Task: estimate the r²SCAN on r²SCAN+rVV10 geometries result for reacted HCOOH (split into CHO2 (on In) and H (on O)) on bare (111) slab of bixbyite-phase In2O3 (surface coverage 0.56 nm⁻²) (remark: other products may be lower).
Answer: change in vacuum level on adsorption (after minus before) -0.24 eV

Task: estimate the r²SCAN on r²SCAN+rVV10 geometries result for the adsorbed product of the step O-H* + O-AlMe2* → (O)2AlMe* + CH4 (earlier: AlMe3 monomer binds at O-H and loses Me as CH4) on am-Ta2O5 with a surface OH concentration of 4.7 per nm² (surface coverage 0.79 nm⁻²) (remark: one small patch, and a learned potential made the glass; the surface is metastable, as it has a lower form; the product may have lower forms).
Answer: change in vacuum level on adsorption (after minus before) 0.44 eV

Task: estimate the r²SCAN on r²SCAN+rVV10 geometries result for intact adsorbed SiH3(NiPr2) on pristine p(2×2)-reconstructed Ge(100) with buckled dimers (surface coverage 0.78 nm⁻²).
Answer: change in vacuum level on adsorption (after minus before) -0.83 eV

Q: What does r²SCAN on r²SCAN+rVV10 geometries give for intact adsorbed Al(OMe)3 on surface-hydroxylated (0001) α-Al2O3 (areal density of bridging OH = 15.3 nm⁻²) (surface coverage 0.73 nm⁻²)?
A: The change in vacuum level on adsorption (after minus before) is 0.18 eV.